Calculated properties

Within r²SCAN+rVV10, monoclinic C$_9$H$_{17}$NO$_6$ (#4) is found to have a ΔE$_f$ of -0.5 eV per atom. monoclinic Na$_2$RuOsO$_6$ (#14) was studied in DFT-r2SCAN, where its ΔE$_f$ equals -1.4 eV per atom.